Calculated properties

Within r2SCAN, Y4FeAl [C2/m] is found to have a volume of 26.3 A^3/atom.